First-principles data

AgCu3 in Imma | optPBE-vdW | D(E) averaged from about 0.2 eV below to about 0.2 eV above E_F: 0.278 states/eV per atom
(1 0 0)-oriented In2Ga2S5Se surface in C2, 18.6 Å thick | sX-LDA (remark: doubtful: the cells may differ in a second way, such as a distortion that only some of them made, so their differences needn't come from the stated change) | EA: 5.19 eV
(10-10)-oriented Fe3In surface in P63/mmc, 9.3 Å thick | WC (remark: doubtful: it includes the strain energy of another functional's geometry) | surface energy γ: 1.89 J/m2
chalcopyrite CuAlSe2 in I-42d | DFT-r2SCAN | unit-cell edge length a: 5.594 Å | c lattice constant: 11.04 Å; vs measured: a = 5.6, c = 10.91 Å (chalcopyrite)
ScRhAs in P-62m | DFT-PBEsol | bulk modulus B_0: 163 GPa
(1 0 0)-oriented BaLaNO surface in Pca21, 11.1 Å thick | optB88-vdW (remark: doubtful: it includes the strain energy of another functional's geometry) | surface energy γ: 0.86 J/m2
(0 0 1)-oriented tetragonal CsReO4 surface in I41/amd, 14.7 Å thick | DFT-r2SCAN | surface energy γ: 0.15 J/m2
(11-20)-oriented MgTiN2 surface in R-3m, 4.5 Å thick | DFT (LDA) | WF: 4.25 eV
(0001)-oriented Sc4Ir2Rh surface in R-3m, 7.3 Å thick | r²SCAN+D3(BJ)-ATM+SOC | WF: 2.77 eV
Ca2YGa6 in P6/mmm | DFT-PBEsol | formation energy per atom: -0.55 eV/atom
ScMnS2 in P4/mmm | DFT-HSE06 (remark: doubtful: it includes the strain energy of another functional's geometry) | mixing enthalpy with respect to Fm-3m ScS and Fm-3m MnS: 17.83 meV per atom
(1 1 0)-oriented Ni2CuSb surface in Fm-3m, 6.3 Å thick | BLYP | D(E) averaged from about 0.2 eV below to about 0.2 eV above E_F: 0.779 states/eV per atom